Calculated properties

When tetragonal Rh2CuSe4 in I4_1/amd is calculated with r²SCAN, the near-Fermi-level density of states (DOS, window half-width ≈ 0.4 eV) is 0.452 states/eV per atom.
When the bcc Ta(1 1 0) surface (d_slab = 21.1 Å) is calculated with MS2, the near-Fermi-level density of states (DOS, window half-width ≈ 0.2 eV) is 1.329 states/eV per atom.
We ran DFT-LDA on an Al substitutional on Ti (Al_Ti) in rutile (TiO2) (doped at 1 in 8, biaxially strained by +1.2% in the (001) plane) and found that its energy of substitution is 2.70 eV.
We ran GGA-PBEsol on monoclinic TiHfO4 in P2_1 and found that its minimum interatomic distance is 1.878 angstrom.
We ran DFT-LDA on monoclinic HfO2 in P2_1/c (remark: doubtful: it includes the strain energy of another functional's geometry) and found that its ΔHf is -4.00 eV atom⁻¹. In experiments on it, the formation enthalpy is -1144.7 kJ/mol (monoclinic, 298 K).
We ran GGA-PBEsol on orthorhombic NbHf2N3 in Immm and found that its ΔHf is -1.73 eV atom⁻¹.
We ran DFT-LDA on hexagonal YLaH6O6 in P-6 (remark: doubtful: the cell and its end members may not have kept one structure) and found that its energy relative to the composition-weighted average of YH3O3 and LaH3O3 in their P63/m forms is 12.73 meV/atom.
We ran DFT-LDA on the orthorhombic PtZrSi2(1 0 0) surface in Pmn2_1 (d_slab = 6.1 Å) and found that its work function φ is 4.51 eV.